Calculated properties

Formula & System & Functional & Remark & Result \\
\hline
amorphous HfO2 & interstitial B, mean over sites & hybrid DFT (HSE06) & this method failed its lab check; a learned potential made the glass & transition level above valence band (+3/+2) 4.44 eV; transition level below conduction band (+3/+2) 1.18 eV; transition level above valence band (+2/+1) 3.71 eV; transition level below conduction band (+2/+1) 1.91 eV; transition level above valence band (+3/+1) 4.07 eV; transition level below conduction band (+3/+1) 1.54 eV \\
Si$_{42.86}$N$_{57.14}$ glass & interstitial iron atom & hybrid DFT (HSE06) & this method missed its lab check in oxides; a learned potential made the glass & standard deviation over sites of the vertical level above valence band (charge +3 to +2) 0.26 eV; standard deviation over sites of the vertical level above valence band (charge +2 to +1) 0.25 eV; standard deviation over sites of the vertical level above valence band (charge +1 to +2) 0.19 eV; standard deviation over sites of the vertical level above valence band (charge 0 to +1) 0.27 eV \\
69.1ZrO$_{2}$–21.2Sc$_{2}$O$_{3}$–9.7SrO glass (mol%) & - & r2SCAN+rVV10 & a learned potential made the glass; this method failed its lab check; its conductivities tend to be low & Allen-Feldman thermal conductivity (600 K) 1.17 W/(m K) \\
amorphous As22Ge14Se64 & - & r2SCAN+rVV10 & a learned potential made the glass & harmonic heat capacity (100 K) 0.220 J/(g K); harmonic heat capacity (150 K) 0.264 J/(g K); harmonic heat capacity (200 K) 0.286 J/(g K); harmonic heat capacity (250 K) 0.298 J/(g K); harmonic heat capacity (300 K) 0.305 J/(g K); harmonic heat capacity (400 K) 0.313 J/(g K) \\
56.5HfO$_{2}$–34.8SiO$_{2}$–8.7La$_{2}$O$_{3}$ glass (mol%) & - & r2SCAN+rVV10 & a learned potential made the glass; this method failed its lab check; its conductivities tend to be low & Allen-Feldman thermal conductivity (600 K) 0.767 W/(m K) \\
52ZnO–30SiO$_{2}$–18WO$_{3}$ glass (mol%) & - & DFT (r2SCAN) & a learned potential made the glass & static dielectric constant 8.683 \\
65.3Ga$_{2}$O$_{3}$–34.7GeO$_{2}$ glass (mol%) & - & r2SCAN+rVV10 & a learned potential made the glass & mean Born charge (Ga) 2.97 e; mean Born charge (Ge) 3.49 e; mean Born charge (O) -1.91 e \\
Si$_{21}$Sb$_{17}$Te$_{62}$ glass & - & DFT (r2SCAN) & a learned potential made the glass & static dielectric constant 17.576 \\
non-crystalline Fe$_{83}$B$_{12}$P$_{5}$ & - & DFT (r2SCAN) & a learned potential made the glass & harmonic heat capacity (100 K) 0.241 J/(g K); harmonic heat capacity (150 K) 0.337 J/(g K); harmonic heat capacity (200 K) 0.392 J/(g K); harmonic heat capacity (250 K) 0.426 J/(g K); harmonic heat capacity (300 K) 0.447 J/(g K); harmonic heat capacity (400 K) 0.472 J/(g K) \\
Ge$_{50}$As$_{17}$Se$_{24}$S$_{9}$ glass & - & r2SCAN+rVV10 & a learned potential made the glass; this method failed its lab check; its conductivities tend to be low & Allen-Feldman thermal conductivity (600 K) 0.232 W/(m K) \\
26.4In$_{2}$O$_{3}$–50SnO$_{2}$–12.5Al$_{2}$O$_{3}$–11.1HfO$_{2}$ glass (mol%) & - & r2SCAN+rVV10 & a learned potential made the glass & mean Born charge (Al) 2.93 e; mean Born charge (Hf) 4.91 e; mean Born charge (In) 3.35 e; mean Born charge (O) -2.13 e; mean Born charge (Sn) 4.09 e \\
Si$_{0.7}$Al$_{0.13}$Zr$_{0.09}$Y$_{0.08}$O$_{0.987}$N$_{0.605}$ glass & - & DFT (r2SCAN) & a learned potential made the glass & static dielectric constant 9.279 \\
amorphous Si80Ta20 oxynitride with 10% N & - & hybrid DFT (HSE06) & a learned potential made the glass & computed gap with tail states 4.022 eV \\
Si$_{33.33}$O$_{66.67}$ glass & substitutional bromine impurity at the oxygen site, averaged over sites, E$_{F}$ = E$_{VBM}$, μ referenced to solid Br$_{2}$ and molecular O$_{2}$ & DFT (r2SCAN) & the same calculation in HSE06 failed its lab check; a learned potential made the glass & formation energy (charge +1) 2.13 eV; formation energy (charge 0) 6.23 eV; formation energy (charge -1) 10.55 eV \\
non-crystalline Mg$_{56}$Cu$_{23}$P$_{21}$ & - & DFT (r2SCAN) & a learned potential made the glass & density 3.118 g/cm³; mean coordination 10.607; mean bond length 2.869 Å; formation energy -0.308 eV/atom \\
Al$_{0.58}$Hf$_{0.27}$Si$_{0.15}$O$_{0.684}$N$_{0.684}$ glass & - & r2SCAN+rVV10 & a learned potential made the glass & Cahill-Pohl minimum thermal conductivity at 300 K 1.2 W/(m K); Cahill-Pohl minimum thermal conductivity at high temperature 1.5 W/(m K); longitudinal speed of sound 6.50 km/s; transverse speed of sound 3.58 km/s \\
amorphous Si42Ti32Ge26 oxide & - & r2SCAN+rVV10 & a learned potential made the glass & mean Born charge (Ge) 3.56 e; mean Born charge (O) -1.89 e; mean Born charge (Si) 3.59 e; mean Born charge (Ti) 4.27 e \\
78SnO$_{2}$–22GeO$_{2}$ glass (mol%) & - & r2SCAN+rVV10 & a learned potential made the glass & density 6.16 g/cm³ \\
amorphous Si58Al30Zr12 oxide & - & r2SCAN+rVV10 & a learned potential made the glass; this method failed its lab check; its conductivities tend to be low & Allen-Feldman thermal conductivity (100 K) 0.400 W/(m K); Allen-Feldman thermal conductivity (150 K) 0.556 W/(m K); Allen-Feldman thermal conductivity (200 K) 0.667 W/(m K); Allen-Feldman thermal conductivity (250 K) 0.747 W/(m K); Allen-Feldman thermal conductivity (400 K) 0.892 W/(m K); Allen-Feldman thermal conductivity (500 K) 0.944 W/(m K) \\
amorphous Si74C26 at 2.414 g/cm³ & - & r2SCAN+rVV10 & a learned potential made the glass; this method failed its lab check; its conductivities tend to be low & Allen-Feldman thermal conductivity at 300 K 0.805 W/(m K); thermal diffusivity at 300 K 0.446 mm²/s \\
Ga$_{23}$Ge$_{10}$Se$_{54}$S$_{13}$ glass & - & r2SCAN+rVV10 & a learned potential made the glass & harmonic heat capacity (100 K) 0.227 J/(g K); harmonic heat capacity (150 K) 0.280 J/(g K); harmonic heat capacity (200 K) 0.308 J/(g K); harmonic heat capacity (250 K) 0.323 J/(g K); harmonic heat capacity (300 K) 0.332 J/(g K); harmonic heat capacity (400 K) 0.342 J/(g K) \\
Ta$_{28.57}$O$_{71.43}$ glass & interstitial nitrogen atom & hybrid DFT (HSE06) & this method failed its lab check; a learned potential made the glass; often metastable & standard deviation over sites of the transition level above valence band (-1/-2) 0.14 eV \\
As$_{7}$S$_{69}$Se$_{24}$ glass & - & r2SCAN with HSE06's shift & a learned potential made the glass & refractive index at 1550 nm 2.217 \\
B$_{74}$N$_{26}$ glass (2.911 g/cc) & - & r2SCAN+rVV10 & a learned potential made the glass & pressure 8.3 GPa \\